crystal	space group	system	method	result
CoNiSi4	P4/mmm	(101) surface, slab: large	BEEF-vdW, on RPBE's structures	adsorption energy ΔE_H calculated with the BEEF-vdW functional -0.08 eV; adsorption energy ΔE_N calculated with the BEEF-vdW functional 1.26 eV; ΔE_H* − ΔE_N* from BEEF-vdW -1.34 eV
intermetallic LaPtCd₂	#63	(131)-oriented surface	r2SCAN+rVV10	specific surface energy 1.23 J m⁻²
thallic fluoride	#62	-	r²SCAN	net spin moment 0.00 μ_B/atom
Hf₁₆Nb₁₇Ge₁₅ (hafnium niobium germanide)	#8	-	r²SCAN	compression modulus 160 GPa